Task: estimate the DFT-HSE06 result for ZrSn(BO3)2 (R-3).
Answer: calculated minimum direct band gap 4.64 eV, bandgap calculated with spin–orbit coupling (SOC) 4.53 eV and calculated minimum direct band gap with spin-orbit coupling 4.58 eV

Q: What does DFT-r2SCAN give for LaCoRhGe2 (I-4m2)?
A: The lanthanum electric field gradient (Vzz) is -6.31 ×10²¹ V/m², the EFG asymmetry parameter η at the La site is 0.05, the La quadrupolar coupling magnitude is 31.4 MHz, the highest ν_NQR(La) is 6.73 MHz, the cobalt electric field gradient (Vzz) is -0.69 ×10²¹ V/m² and the EFG asymmetry parameter η at the Co site is 0.33.

Q: What does DFT-r2SCAN give for MgNiGa5 (P4/mmm)?
A: The formation energy per atom is -0.2 eV per atom.

Q: What does DFT-r2SCAN give for Li3PaSn2Se6 (C2/m)?
A: The mean Bader basin volume V_Bader of Li is 4.3 Å^3, the mean Bader basin volume V_Bader of Pa is 20.1 Å^3, the mean Bader basin volume V_Bader of Sn is 22.9 Å^3 and the mean Bader basin volume V_Bader of Se is 35.6 Å^3.

Task: estimate the r2SCAN+rVV10 result for CuSc5Te8 (F-43m).
Answer: mean Bader basin volume V_Bader of Cu 17.6 Å^3, mean Bader basin volume V_Bader of Sc 12.2 Å^3 and mean Bader basin volume V_Bader of Te 43.1 Å^3

Task: estimate the DFT-r2SCAN result for Y3Ni2Ge3 (Cmcm).
Answer: number of electrons in occupied 4d states per Y atom 2.1, centre of gravity of the occupied Y 4d states with respect to the Fermi energy -2.53 eV, number of electrons in occupied 3d states per Ni atom 8.9, centre of gravity of the occupied Ni 3d states with respect to the Fermi energy -1.97 eV, number of electrons in occupied 4s states per Ge atom 1.4 and centre of gravity of the occupied Ge 4s states with respect to the Fermi energy -8.89 eV

Task: estimate the DFT-r2SCAN result for LuCrB4 (Pbam).
Answer: largest sphere-integrated spin magnetic moment 1.52 Bohr magnetons and energy of the most stable non-altermagnetic spin configuration with respect to the most stable altermagnetic one -177 meV per magnetic atom

Task: estimate the DFT-r2SCAN result for Mg6NiCu (Amm2).
Answer: calculated electronic band gap 0.0 eV

Task: estimate the r2SCAN+U result for ZnCrF5 (C2/c).
Answer: calculated minimum direct band gap 3.02 eV

Q: What does r2SCAN+rVV10 give for C22H32N2NiO10 (P1)?
A: The electron effective mass along a is 13 m_e.

Task: estimate the DFT-r2SCAN result for HoTi2Ga4 (I4/mmm).
Answer: elastic constant C11 200 GPa, elastic constant C12 82.8 GPa, elastic constant C13 51.1 GPa, elastic constant C33 173 GPa, elastic constant C44 48.9 GPa and elastic constant C66 100 GPa

Q: What does r2SCAN+rVV10 give for FrHPo (Amm2)?
A: The interband contribution to ε2 at 0.5 eV is 0.01, the interband contribution to ε2 at 0.75 eV is 0.01, the interband contribution to ε2 at 1 eV is 0.06, the interband contribution to ε2 at 1.25 eV is 0.09, the interband contribution to ε2 at 1.5 eV is 0.17 and the interband contribution to ε2 at 2 eV is 0.08.

Q: What does r2SCAN+U+rVV10 shifted to the HSE06 gap give for Cs4FeO3 (P-1)?
A: The calculated blueshift of the absorption onset from the bandgap is 0.23 eV, the threshold energy for direct absorption of 10 per micrometer is 3.29 eV, the absorption coefficient at 589 nm from direct transitions is 0.00 per μm and the limiting efficiency of a 0.5-micrometre-thick solar cell based on the direct absorption spectrum is 8.0 %.

Q: What does r2SCAN+U+rVV10 give for CuNiI4 (C2)?
A: The Ni quadrupolar coupling magnitude is 20.9 MHz and the highest ν_NQR(Ni) is 11.2 MHz.

Task: estimate the r2SCAN+rVV10 result for CH3NH3SnI3 (Pm).
Answer: carbon electric field gradient (Vzz) 4.54 ×10²¹ V/m² and EFG asymmetry parameter η at the C site 0.01

Task: estimate the DFT-r2SCAN result for CuInGa (P4/nmm).
Answer: electronic density of states at the Fermi level N(EF) 0.31 per eV per atom

Q: What does r2SCAN+U give for NiP2O7 (P-1)?
A: The hull distance is 222 meV per atom and the mass density is 3.00 g/cm³.

Q: What does r2SCAN+rVV10 give for ZrSe2S (P21/m)?
A: The band gap pressure coefficient is -102 meV/GPa, the calculated volumetric deformation potential of the energy gap is 3.67 eV, the calculated volume deformation potential of the minimum direct band gap is 4.31 eV and the bulk modulus is 36.1 GPa.

Q: What does r2SCAN+rVV10 shifted to the HSE06 gap give for AuAsS (Pca21)?
A: The calculated blueshift of the absorption onset from the bandgap is 0.35 eV, the threshold energy for direct absorption of 10 per micrometer is 1.67 eV, the absorption coefficient at 589 nm from direct transitions is 40 per μm and the limiting efficiency of a 0.5-micrometre-thick solar cell based on the direct absorption spectrum is 20.3 %.

Task: estimate the DFT-r2SCAN result for Zr5AgPb3 (P63/mcm).
Answer: bulk modulus 109 GPa

Task: estimate the r2SCAN+rVV10 result for Ba2MnPuS5 (Cmc21).
Answer: hull distance 12 meV per atom, cohesive energy (E_coh) 4.98 eV per atom, mass density 5.20 g/cm³ and SOC-corrected formation energy -1.992 eV per atom

Task: estimate the r2SCAN shifted to the HSE06 gap result for PbPtF6 (R-3m).
Answer: ordinary index no at 589 nm (E ⊥ c) 1.81 and refractive index at 589 nm for light polarized along c 1.89

Task: estimate the DFT-r2SCAN result for Y3Ga3Si (Imm2).
Answer: G-modulus 58.8 GPa, E-modulus 142 GPa, Poisson coefficient 0.21, mass density 5.42 g/cm³, bulk modulus 79.1 GPa and elastic anisotropy index Aᵁ 0.25

Task: estimate the DFT-r2SCAN result for BaMg2AuIn (I4mm).
Answer: Mg quadrupolar coupling magnitude 1.45 MHz, highest ν_NQR(Mg) 0.433 MHz, indium electric field gradient (Vzz) -0.37 ×10²¹ V/m², EFG asymmetry parameter η at the In site 0.00, In quadrupolar coupling magnitude 6.98 MHz and highest ν_NQR(In) 1.16 MHz

Q: What does r2SCAN+rVV10 shifted to the HSE06 gap give for Rb2UO2I4 (C2/m)?
A: The principal refractive index at 589 nm (35° from a) is 1.83, the n(589 nm) at 43° from c is 2.11 and the refractive index for 589 nm light polarised parallel to the b-axis is 2.17.

Task: estimate the DFT-r2SCAN result for Zr3NiC (Cmcm).
Answer: interband contribution to ε2 at 0.5 eV 59, interband contribution to ε2 at 0.75 eV 44, interband contribution to ε2 at 1 eV 34, interband contribution to ε2 at 1.25 eV 32, interband contribution to ε2 at 1.5 eV 29 and interband contribution to ε2 at 2 eV 18

Task: estimate the DFT-r2SCAN result for Rb2PaNpO6 (P4/mmm).
Answer: density-of-states mass of conduction electrons 12 m_e, effective density of states at the conduction band edge at 300 K 1e+21 per cm³, E(next same-spin CB) − E(lowest CB) 0.00 eV, valence-band density-of-states effective mass 31 m_e, 300 K effective density of valence-band states NV 4.3e+21 per cm³ and VB1–VB2 splitting in the spin channel of the VBM 0.64 eV

Task: estimate the DFT-r2SCAN result for SrY2Ge2 (P4/mbm).
Answer: resistivity × MFP, worst axis 50.9 ×10⁻¹⁶ Ω m²

Q: What does DFT-r2SCAN give for Nb2GaC (R3m)?
A: The number of electrons in occupied 2p states per C atom is 3.1 and the centre of gravity of the occupied C 2p states with respect to the Fermi energy is -4.74 eV.

Q: What does DFT-r2SCAN give for MgIr3B2 (P6/mmm)?
A: The 5d-projected local density of states at the Fermi level per eV per iridium atom is 0.20 and the 2p-projected local density of states at the Fermi level per eV per boron atom is 0.087.

Task: estimate the r2SCAN+U result for CoRhAsO6 (P-31c).
Answer: number of electrons in occupied 3d states per Co atom 7.1, centre of gravity of the occupied Co 3d states with respect to the Fermi energy -3.14 eV, number of electrons in occupied 4d states per Rh atom 6.8, centre of gravity of the occupied Rh 4d states with respect to the Fermi energy -3.64 eV, number of electrons in occupied 4s states per As atom 0.7 and centre of gravity of the occupied As 4s states with respect to the Fermi energy -9.88 eV

Task: estimate the DFT-r2SCAN result for K2Np3O8(SeO3)2 (P-1).
Answer: electron band mass 32.00 m_e